Formula	Symmetry	Case	Method	Remark	Result
TiSi2	Fddd, #70	Si-rich by 0.2 at.%, a < b < c	PBEsol + transition-state theory with r²SCAN vibrations	the same calculation in r2SCAN missed its lab check on diffusion in compounds; leaves out a mechanism that could be faster; a lower path may exist	Arrhenius activation energy at 300 °C of the net-transport (not tracer) diffusivity of Si (along a) 1.60 eV; log10 of the net-transport (not tracer) diffusivity of Si in cm²/s at 100 °C (along a) -24.9; log10 of the net-transport (not tracer) diffusivity of Si in cm²/s at 300 °C (along a) -17.3; log10 of the net-transport (not tracer) diffusivity of Si in cm²/s at 400 °C (along a) -15.2
4H-SiC	P63mc, #186	B_i center, 4H polytype, charge +3, C3v symmetry, local vibrational mode: the 2nd highest of 2, 2-fold degenerate, in a phonon gap	DFT-r2SCAN	its lab check passed, but had no case like this	harmonic wavenumber 646 cm-1; harmonic wavenumber (from the fewer displacements used to compare functionals) 649 cm-1; harmonic wavenumber (¹⁰B in place of ¹¹B at the defect's B) 654 cm-1
selenium-doped GaAs (F-43m) with a dopant concentration of 3.4×10²⁰ atoms/cm³ (1.56% of the arsenic replaced)	-	non-SOC calculation, ordered array of neutral impurities, host at its undoped r2SCAN lattice constants	LAK on r²SCAN geometries	the same calculation in HSE06 missed its lab check	calculated change in the band gap (undoped host with as many electrons in jellium) -0.004 eV
reaction SiHBr2* → SiBr2* + H* on Si-terminated ZrSi2(021) (axes c < a < b)	-	-	optB88-vdW//rev-vdW-DF2	not checked against measurements	reaction energy (each species adsorbed separately) -0.34 eV
amorphous In-Ga oxide (In:Ga = 1:1)	-	O atom (bonded to 1 In and 2 Ga; to 1 In and 3 Ga without the defect; 2.10 Å from the defect) at an O vacancy (charge +2; the missing O was bonded to 3 In and 1 Ga; nearest metals In at 2.2 Å, Ga at 2.3 Å, In at 2.5 Å, In at 2.6 Å and Ga at 3.8 Å)	DFT-r2SCAN	not checked against measurements; a learned potential made the glass; without the cell's charged background, about 0.2 eV higher per unit of positive charge; with the core hole its sign may differ	initial-state O 1s binding-energy shift (relative to its element's mean in the defect-free film) 0.29 eV; initial-state O 1s binding-energy shift (relative to the same atom without the defect) 0.41 eV
ZrO2 in space group Pca2₁ (No. 29)	-	stress-free, single domain, axis 1 the long one and 3 along the polarization as counted from fluorite	DFT-HSE06	not checked against measurements	elastic constant C44 90 GPa; elastic constant C55 84 GPa; elastic constant C66 123 GPa
SiMe3(NMe2) adsorbed on fluorinated bixbyite In2O3(111), with 3.4 bridging F per nm²	-	molecular adsorption, coverage 0.56 nm⁻²	r²SCAN+rVV10	-	net Bader charge on the adsorbate 0.13 e; vacuum level shift on adsorption -0.67 eV
Si-I	-	nearest-neighbor Sb_Si–H_i pair, charge 0, atom: Sb with 4 Si at 2.56 to 2.88 Å, part of the defect	PBEsol ΔSCF on r²SCAN geometries	such values missed their lab check, which had only other elements; one k-point can split like atoms by about 0.3 eV	core-level Sb 3d binding-energy shift (relative to Sb on Si's site at charge +1) -0.81 eV
H-adatom defect on free-standing monolayer PdSe2 in the pentagonal phase	-	-	r²SCAN+rVV10 + spin-orbit coupling	such values missed their lab check	transition level above valence band (+1/0) 0.26 eV; transition level below conduction band (+1/0) 1.34 eV; transition level relative to the vacuum level (+1/0) -5.34 eV; transition level above valence band (0/-1) 1.04 eV; transition level below conduction band (0/-1) 0.57 eV; transition level relative to the vacuum level (0/-1) -4.57 eV
chlorine interstitial defect in amorphous In-Ga-Zn oxide of metal composition In:Ga:Zn = 1:2:1	-	at a site hosting a chloride anion at q = -1, Cl coordinated to two In (2.57 Å, 2.82 Å), EF = EC, ½Cl2 reference	HISS	a learned potential made the glass; not checked against measurements; one site in one model	formation energy (charge -1) -1.52 eV
one F atom filling a monovacancy 4.6 Å beneath the Mo(100) surface	-	relaxed F position: off-site	BEEF-vdW on rescaled rev-vdW-DF2 geometries	the same calculation in rev-vdW-DF2 missed its lab check on pure metals	substitution energy (F taken from gaseous HF minus ½ H2, Mo returned to solid Mo) 4.19 eV
amorphous 10:1:1 indium-gallium-zinc oxide	-	In atom (bonded to 6 O; to 5 O without the defect; 2.60 Å from the defect) at interstitial H (charge -1; as a hydroxyl; nearest metals In at 2.5 Å, In at 2.6 Å, In at 2.8 Å, In at 2.8 Å and Zn at 3.4 Å)	LAK on r²SCAN geometries	such values missed their lab check, which had only other elements; a learned potential made the glass; it may ionize in a larger cell; metals trap two of the electrons, and in HSE06 such forms are almost never as stable as charge +1	quadrupole coupling C_Q of ¹¹⁵In -335 MHz
Ir	Fm-3m	free-standing 1.16 nm thick (100) film, 6 atomic layers, with 6.7 O atoms/nm² adsorbed in an ordered layer on the top face	PBEsol on rescaled r²SCAN geometries	this method missed its lab check on elements' work functions	work function (mean of the top and bottom faces) 5.95 eV
gaseous SiF3(NHtBu)	-	name: (tert-butylamino)trifluorosilane	PBE0-D3(BJ)//ωB97X-D3(BJ)	not checked against measurements	vertical ionization energy 9.65 eV; adiabatic ionization energy 9.05 eV
Ba + Os system (two neutral atoms in free space)	-	ΔE = E_pair − ΣE_atom, lowest electronic state identified	scalar-relativistic ωB97M-V	not checked against measurements; lacks spin-orbit coupling, which matters here	interaction energy (1.2 Å apart) 128.1 eV; interaction energy (1.3 Å apart) 79.96 eV; interaction energy (1.4 Å apart) 49.47 eV; interaction energy (1.5 Å apart) 30.00 eV; interaction energy (1.6 Å apart) 17.55 eV; interaction energy (1.8 Å apart) 4.851 eV
underdense amorphous InGaZnO4 of density 4.75 g/cm³	-	O atom (bonded to 3 Ga; 3.35 Å from the defect) at an O vacancy (charge +2; the missing O was bonded to 1 In, 1 Ga and 1 Zn; nearest metals In at 2.3 Å, Zn at 2.4 Å, Ga at 2.7 Å, Zn at 2.9 Å and Zn at 3.5 Å)	LAK on r²SCAN geometries	such values missed their lab check; a learned potential made the glass; includes a lasting rearrangement of the glass	quadrupole coupling C_Q of ¹⁷O 2.72 MHz
gas-phase reaction Si(iBu)(OMe)3 → SiH(OMe)3 + Me2C=CH2	-	-	ωB97M(2)//PBE0-D3(BJ)	not checked against measurements	reaction enthalpy at 298 K 117.9 kJ/mol
S impurity at the coincidence-matched Cu(111)/bilayer-graphene heterointerface	-	most stable site, one solute atom per 0.66 nm², matched at 12:13 surface cells, rotated by 16.1°, graphene strained by -1.5% and -1.5%	r²SCAN+rVV10	an idealized interface, with no sites tried inside the graphene	shortest S-Cu distance from the solute 2.51 Å; shortest S-C distance from the solute 3.20 Å; Bader charge of the S solute -0.77 e; Voronoi volume of the S solute 14.8 Å³
Ru	P63/mmc, #194	step running along the [0001] direction on the (10-10) facet, vicinal surface: (6-1-50), unreconstructed, step height: one layer, terrace width: 14.8 Å, terrace termination: short d12, edge termination: lowest PBEsol energy, min. CN: 7 (Ru)	r²SCAN+rVV10 on rescaled PBEsol geometries	this method missed its lab check; run without spin, though a magnetic state lies lower	step formation energy per period 1109 meV; step formation energy per length 260.8 meV/Å
layered h-ZnO (constrained to planar sheets)	-	in-plane cell vectors of the wurtzite phase's (0001) plane scaled by +1% biaxial strain	HSE06 on r²SCAN+rVV10 geometries	not checked against measurements	energy relative to the wurtzite film 235.6 meV per formula unit
amorphous Al2O3 with 7.2×10¹⁴ OH/cm²	-	reaction Mo(CO)6 → Mo(CO)5* + CO at a full inhibitor layer of methanethiol (bound by MeSH + OH* → CH3S* + H2O; 4.5 per nm²), less one molecule per cell,, supercell area of 1.11 nm²	optB88-vdW//r²SCAN+rVV10	not checked against measurements; from a constrained structure, not a true saddle; one patch of a glass that a learned potential made; the slab has a lower form	transition-state energy (relative to the separated reactants) 1.55 eV; activation barrier (from the adsorbed state) 2.40 eV
Ga + Au system (two neutral atoms in free space)	-	energy: CM frame, scattering: classical, potential: repulsive part, state: lowest found	scalar-relativistic CCSD(T)	not checked against measurements	momentum-transfer cross section (at 100 eV) 4.72 Å²; momentum-transfer cross section (at 300 eV) 3.07 Å²
amorphous 3:1:2 indium-gallium-zinc oxide	-	In atom (with a share of the trapped electrons; neighbours O at 2.08, 2.11, 2.24 and 2.27 Å; nearest metal In at 2.81 Å; 5.21 Å from the defect) at interstitial H (charge -1; as a hydroxyl; nearest metals In at 2.6 Å, In at 2.6 Å, Ga at 2.7 Å, Zn at 2.8 Å and In at 3.1 Å)	DFT-r2SCAN	not checked against measurements; a learned potential made the glass; it may ionize in a larger cell; metals trap two of the electrons, and in HSE06 such forms are almost never as stable as charge +1; without the cell's charged background, about 0.2 eV higher per unit of positive charge; with the core hole its sign may differ	initial-state In 1s binding-energy shift (relative to its element's mean in the defect-free film) 0.35 eV; initial-state In 1s binding-energy shift (relative to the same atom without the defect) 0.04 eV
isolated Al atom on a suspended pristine 1H-WS2 monolayer	-	adatom at its adsorption site, supercell with 81 sheet atoms	HSE06+rVV10 on r²SCAN+rVV10 geometries	the spin state depends on the k-mesh	highest filled level relative to the vacuum (on the atom's side) -3.89 eV; lowest empty level relative to the vacuum (on the atom's side) -3.63 eV
amorphous In-Ga-Zn oxide (In:Ga:Zn = 5:1:3)	-	O atom (bonded to 1 Ga and 2 Zn; to 1 In, 1 Ga and 2 Zn without the defect; 2.96 Å from the defect) at interstitial H (charge -1; as H on metal; nearest metals Zn at 1.6 Å, Zn at 1.7 Å, Zn at 2.9 Å, In at 2.9 Å and Ga at 3.0 Å)	LAK on r²SCAN geometries	such values missed their lab check; a learned potential made the glass; usually not the lowest form at this charge	quadrupole coupling C_Q of ¹⁷O -2.10 MHz
Ga + Ru system (two neutral atoms in free space)	-	lowest-energy electronic solution found, head-on encounter, energy as ECM	scalar-relativistic LDA	not checked against measurements	distance of closest approach (at 1 eV) 1.711 Å; distance of closest approach (at 3 eV) 1.649 Å; distance of closest approach (at 10 eV) 1.513 Å; distance of closest approach (at 30 eV) 1.320 Å; distance of closest approach (at 100 eV) 1.071 Å; distance of closest approach (at 300 eV) 0.838 Å
bare W(110) surface	-	reaction Mo(CO)6 → Mo(CO)5* + CO* at a full inhibitor layer of butanal (bound by butanal → C4H7O* + ½ H2; 4.0 per nm²), in-plane cell area 1.48 nm², pressure of the gas 10 Pa	transition-state theory on rev-vdW-DF2//r²SCAN+rVV10	not checked against measurements; from a constrained structure, not a true saddle; the inhibitors move aside, over an unknown barrier; with estimated vibrations	Arrhenius activation energy of the reaction from the adsorbed state (250 °C) 1.29 eV; log10 of the rate constant of the reaction from the adsorbed state in s⁻¹ (250 °C) -2.4; log10 of the reverse rate constant in s⁻¹ (250 °C) -0.5; log10 of the forward rate per site in s⁻¹, ignoring the reverse reaction (250 °C) -13.2
Mg-Hf co-doped wurtzite AlN with 16.7% Mg and 16.7% Hf on the cation sites	-	0 GPa, one Al32Mg8Hf8N48 quasirandom supercell, spatially uniform +P to −P switching through P6_3/mmc	DFT-r2SCAN	not checked against measurements	switching barrier 109.3 meV per formula unit; energy of the reversed state relative to the start, with the dopants left in place -5.8 meV per formula unit; spontaneous polarization (half the charge switched along c) 116.7 μC/cm²
process ICN(g) + e⁻ → CN(g) + I⁺(g) + 2e⁻	-	parent molecule: cyanogen iodide	PBE0-D3(BJ)//ωB97X-D3(BJ)	-	thermochemical threshold energy at 0 K 13.85 eV
adsorbed CH3CH(CH2)CH3 on the Al-terminated (001) surface of θ-CuAl2	-	A = 1.46 nm²	RPBE//rev-vdW-DF2	not checked against measurements; the surface itself rearranges	mean formation energy per adsorbate (3.4 per nm², against CH4(g) and H2(g)) 3.11 eV; mean formation energy per adsorbate (4.1 per nm², against CH4(g) and H2(g)) 3.21 eV; mean formation energy per adsorbate (4.8 per nm², against CH4(g) and H2(g)) 3.58 eV; mean formation energy per adsorbate (5.5 per nm², against CH4(g) and H2(g)) 3.93 eV
the reaction cyclo[CH(SiH3)CHCHCHCH]* → (Cp)* + SiH3* on Sc/Si-terminated ScSi(010) (axes c < a < b)	-	-	rev-vdW-DF2	not checked against measurements; the program warned about an electronic state	reaction energy (each species adsorbed separately) -0.82 eV
gaseous YCl3(SMe2)	-	name: trichloro(dimethyl sulfide)yttrium	ωB97X-D3(BJ)	-	largest Cl-Y-S angle 95 degrees